Formula, Symmetry, Case, Functional, Remark, Result
BiGaCl6, R-3, on the lattice of BiAlCl6, PBEsol, -, elastic constant C33 60.64 GPa; elastic constant C44 27.01 GPa; Poisson's ratio (Hill average) 0.260; longitudinal speed of sound in a polycrystal 3.642 km/s; transverse speed of sound in a polycrystal 2.073 km/s; elastic Debye temperature 237.9 K
TlGeP, P3m1, -, PBEsol, -, elastic constant C33 121.6 GPa; elastic constant C44 27.81 GPa; Poisson's ratio (Hill average) 0.267; longitudinal speed of sound in a polycrystal 3.842 km/s; transverse speed of sound in a polycrystal 2.166 km/s; elastic Debye temperature 243.1 K
FeIn3, P42/mnm, -, PBEsol, -, elastic constant C33 117.5 GPa; elastic constant C44 63.39 GPa; Poisson's ratio (Hill average) 0.260; longitudinal speed of sound in a polycrystal 4.372 km/s; transverse speed of sound in a polycrystal 2.491 km/s; elastic Debye temperature 301.7 K
VMoPd8, P4/m, -, r2SCAN, -, elastic constant C33 276.3 GPa; elastic constant C44 112.3 GPa; Poisson's ratio (Hill average) 0.337; longitudinal speed of sound in a polycrystal 5.252 km/s; transverse speed of sound in a polycrystal 2.603 km/s; elastic Debye temperature 355.8 K
Nb5C4N, R-3m, -, PBEsol, -, elastic constant C33 533.5 GPa; elastic constant C44 233.0 GPa; Poisson's ratio (Hill average) 0.236; longitudinal speed of sound in a polycrystal 8.606 km/s; transverse speed of sound in a polycrystal 5.059 km/s; elastic Debye temperature 752.3 K
Ag2La3NiSn3, P-62m, -, r2SCAN, -, elastic constant C33 102.8 GPa; elastic constant C44 39.17 GPa; Poisson's ratio (Hill average) 0.304; longitudinal speed of sound in a polycrystal 3.805 km/s; transverse speed of sound in a polycrystal 2.019 km/s; elastic Debye temperature 230.2 K
Hf4Ni3, P6/mmm, -, PBEsol, -, elastic constant C33 258.6 GPa; elastic constant C44 45.39 GPa; Poisson's ratio (Hill average) 0.309; longitudinal speed of sound in a polycrystal 4.298 km/s; transverse speed of sound in a polycrystal 2.261 km/s; elastic Debye temperature 299.3 K
K2AlF6, P-3m1, at 15 GPa, PBEsol, -, elastic constant C33 141.0 GPa; elastic constant C44 30.83 GPa; Poisson's ratio (Hill average) 0.371; longitudinal speed of sound in a polycrystal 6.328 km/s; transverse speed of sound in a polycrystal 2.869 km/s; elastic Debye temperature 434.7 K
AgCrRh2, P4/mmm, -, r2SCAN, "doubtful: a missing or small moment may come from starting with too little spin, or none", elastic constant C33 256.8 GPa; elastic constant C44 85.05 GPa
Cu8Hg, I4/mmm, -, r2SCAN, -, elastic constant C33 178.4 GPa; elastic constant C44 70.66 GPa; Poisson's ratio (Hill average) 0.362; longitudinal speed of sound in a polycrystal 4.449 km/s; transverse speed of sound in a polycrystal 2.069 km/s; elastic Debye temperature 299.0 K
La2P, I4/mmm, -, PBEsol, -, elastic constant C33 132.1 GPa; elastic constant C44 28.26 GPa; Poisson's ratio (Hill average) 0.271; longitudinal speed of sound in a polycrystal 4.202 km/s; transverse speed of sound in a polycrystal 2.357 km/s; elastic Debye temperature 261.4 K
MgAlInHfO6, R3, -, r2SCAN, -, elastic constant C33 280.0 GPa; elastic constant C44 79.04 GPa; Poisson's ratio (Hill average) 0.298; longitudinal speed of sound in a polycrystal 6.802 km/s; transverse speed of sound in a polycrystal 3.651 km/s; elastic Debye temperature 546.3 K
Al2AsBP2, I-4m2, -, r2SCAN, -, elastic constant C33 195.9 GPa; elastic constant C44 70.07 GPa; Poisson's ratio (Hill average) 0.246; Vickers hardness (empirical estimate) 9.255 GPa; longitudinal speed of sound in a polycrystal 7.675 km/s; transverse speed of sound in a polycrystal 4.455 km/s
B6ScV2, P6/mmm, -, r2SCAN, -, elastic constant C33 439.7 GPa; elastic constant C44 242.9 GPa; Poisson's ratio (Hill average) 0.132; longitudinal speed of sound in a polycrystal 11.24 km/s; transverse speed of sound in a polycrystal 7.314 km/s; elastic Debye temperature 1174 K
antimony triiodide, P-31m, -, rVV10, -, elastic constant C33 22.57 GPa; elastic constant C44 5.41 GPa; Poisson's ratio (Hill average) 0.290
NiP2W, P6_3/mmc, -, r2SCAN, -, elastic constant C33 378.1 GPa; elastic constant C44 151.6 GPa; Poisson's ratio (Hill average) 0.250; longitudinal speed of sound in a polycrystal 6.254 km/s; transverse speed of sound in a polycrystal 3.610 km/s; elastic Debye temperature 502.0 K